DFT results

The (100) face of YTi2Co2 in I4/mmm (slab thickness = 4.1 Å) was studied in hybrid DFT (HSE06), where its calculated band gap equals 0.00 eV.
Lu_Zr (site 3 of 3) in HfZr3S6Se2 in P2/m (substitution level 1/6) was studied in rVV10, where its substitution energy equals 0.20 eV.
V_Se^{0} (site 3 of 4) in K2B2Se7 in P-1 (supercell of 44 atoms) was studied in hybrid DFT (HSE06), where its largest shift of a host atom equals 1.320 Å.
Within DFT (r2SCAN), Sn_Mn in L12 MnNi3 (doped with 12.5% tin) is found to have a lattice constant a of 3.567 Å, a mean distance from the doped site to its 12 nearest neighbours of 2.573 Å and a change in volume per atom of 1.550 %.
A neutral H interstitial in Cs2AgCl3 in Pnma (48-atom cell) was studied in DFT (r2SCAN), where its calculated gap between filled and empty levels equals 0.870 eV.
Within BEEF-vdW, the (100) surface of U2Rh2In in P4/mbm (11.3 Å film) is found to have a work function of 3.44 eV.
Sb_i^{0} in La3Sb in Pm-3m (antimony-rich, 32 atoms/cell) was studied in hybrid DFT (HSE06) (remark: doubtful: it includes the strain energy of another functional's geometry), where its formation energy equals 0.26 eV.
Pb7S5Se2 in P-1 was studied in DFT (r2SCAN), where its lattice constant a equals 4.267 Å, its lattice constant b equals 9.537 Å and its lattice constant c equals 10.45 Å.
Within DFT (r2SCAN), Hf_Zr (site 3 of 3) in ZrNbCN in P3m1 (substitution level 1/12) is found to have a lattice constant a of 3.134 Å, a lattice constant c of 16.59 Å, a mean distance from the doped site to its 6 nearest neighbours of 2.286 Å and a change in volume per atom of -0.166 %.
Al substituting for Zn (next to 4 Te) in Cd2Zn2STe3 in Pm (1 in 8) was studied in DFT (r2SCAN) (remark: doubtful), where its substitution energy equals 1.10 eV.
Within DFT (r2SCAN), the (100) face of Ni7Si3 in C2/m (slab thickness = 6.0 Å) is found to have a surface energy of 2.12 J/m².
As_Si (4-fold site) in Sr2Cu4ZnSi3 in C222 (substitution level 1/9) was studied in DFT (r2SCAN), where its density of states within about 0.4 eV of the Fermi level equals 0.389 states/eV per atom.